Computed values

Ga3Al2P4Sb (space group R3m), (11-20) surface, 5.9 Å film by HSE06 -> electron affinity 4.77 eV
BeCd2ZnS4 (space group R3m), (11-20) face, film 7.7 angstroms in thickness by vdW-DF2 -> electron affinity 4.48 eV
BiF2Cl (space group Cmcm), (001) face, film 7.2 angstroms in thickness by PBEsol -> electron affinity 4.67 eV
CsSrSbBr6 (space group P312), (11-20) face, film 15.2 angstroms in thickness by vdW-DF2 (remark: doubtful: the cells may differ in a second way, such as a distortion that only some of them made, so their differences needn't come from the stated change) -> electron affinity 3.95 eV
CsGeBiBr6 (space group P312), (11-20) face, film 7.3 angstroms in thickness by HSE12s -> electron affinity 3.62 eV
CuC4N2H4Cl2 (space group C2/m), sheet, 2 layers by HISS -> electron affinity 3.78 eV
ZnTiN2 (space group Pna21), (010) surface, 6.5 Å film by PBEsol -> electron affinity 2.71 eV
Nb3AsP2 (space group Fdd2), (010) face, film 14.3 angstroms in thickness by BEEF-vdW -> electron affinity 4.20 eV
InSiO3 (space group P-31m), (11-20) face, film 9.5 angstroms in thickness by r2SCAN+D4 -> electron affinity 4.44 eV
Sb4S2SeTe3 (space group Cm), sheet, 1 layer by PBEsol+D3(BJ) (remark: doubtful) -> electron affinity 5.19 eV
Sn3SeTe2 (space group P-3m1), (11-20) face, film 8.7 angstroms in thickness by revTPSS -> electron affinity 3.87 eV
CdSn5Se6 (space group C2/m), (010) face, film 18.8 angstroms in thickness by TM -> electron affinity 4.33 eV
YCuOSe (space group P4/nmm), (100) surface, 5.8 Å film by r2SCAN -> electron affinity 2.66 eV
Ge2Sb2SeTe4 (space group Cm), (010) surface, 11.8 Å film by r2SCAN -> electron affinity 3.94 eV
Ga2AlP3 (space group C2), (100) face, film 5.8 angstroms in thickness by HSE06@PBE -> electron affinity 4.73 eV
wolframite-type gallium tantalate (space group P2/c), (010) face, film 11.2 angstroms in thickness by HISS+SOC -> electron affinity 3.70 eV
SrCO3 (space group P21/m), (010) surface, 5.1 Å film by HSE06 -> electron affinity 1.81 eV
Na2ZrSe3 (space group C2/m), (010) face, film 17.9 angstroms in thickness by PBEsol -> electron affinity 4.66 eV
ordered ZnSe0.5Te0.5 (space group Cm), (010) face, film 8.3 angstroms in thickness by HISS -> electron affinity 3.19 eV
CaZrO3 (calcium zirconium oxide) (space group Cmcm), (010) face, film 10.3 angstroms in thickness by LDA -> electron affinity 1.56 eV
FrZnBi (space group P-6m2), (11-20) face, film 4.7 angstroms in thickness by r2SCAN -> electron affinity 1.93 eV
GaNbO4 (gallium niobate) (space group P2/c), (010) face, film 11.1 angstroms in thickness by WC -> electron affinity 4.60 eV
ZnWO4 (space group P21/c), (001) surface, 10.3 Å film by HSE06 -> electron affinity 4.45 eV
Bi2O2BrI, sheet by r2SCAN+D4 (remark: doubtful) -> electron affinity 4.83 eV